Simulation summary

| formula | space group | case | method | remark | surface energy σ [J/m^2] | observed |
|---|---|---|---|---|---|---|
| hcp Sc | P63/mmc | (0001) surface, 20.3 Å film | PET-OMat-S (machine-learned potential) | - | 1.07 | - |
| (11-20)-oriented intermetallic CoCu surface | P-6m2 | 3.7 Å thick film | GGA-PBE | - | 1.92 | - |
| (110)-oriented CsCl-type CoFe surface | - | 4.0 Å thick film | GGA-PBE | doubtful: it includes the strain energy of another functional's geometry | 2.23 | - |
| B2 TiRu | Pm-3m | (110) surface, 6.5 Å film | LDA | doubtful: it includes the strain energy of another functional's geometry | 3.04 | - |
| carborundum (SiC) | Pmma | (100) surface, 7.5 Å thick film | non-SCC DFTB (tight binding) | - | 1.10 | SiC (hexagonal, P63mc): mean surface energy 3 J/m² |
| nickel (Ni) | Fm-3m | (110) surface, 4.9 Å thick film | GGA-PBEsol | - | 2.74 | Ni (Fm-3m): mean surface energy 2.28 J/m² (crystal-vapor) |
| (11-20)-oriented CSi₃ surface | P3m1 | 10.1 Å thick film | PET-OMAD-S (machine-learned potential) | - | 0.70 | - |
| Mo3B2 | P4/mbm | (100) surface, 6.0 Å film | r²SCAN | doubtful: it includes the strain energy of another functional's geometry | 3.23 | - |
| wurtzite CdSe | P63mc | (10-10) surface, 18.7 Å film | optB88-vdW | doubtful: it includes the strain energy of another functional's geometry | 0.39 | - |
| (10-10)-oriented 2H-aluminium nitride surface | - | 8.1 Å thick film | PBEsol+D3(BJ) | doubtful: it includes the strain energy of another functional's geometry | 2.76 | - |
| (11-20)-oriented TiGeCSi surface | P3m1 | 5.4 Å thick film | GGA-PBEsol | - | 1.31 | - |
| indium monoarsenide (InAs) | Pa-3 | (001) surface, 3.8 Å thick film | MACE-MPA-0 (machine-learned potential) | - | 0.28 | InAs (F-43m): surface energy 0.43 J/m² (single crystal, (110) face, indentation) |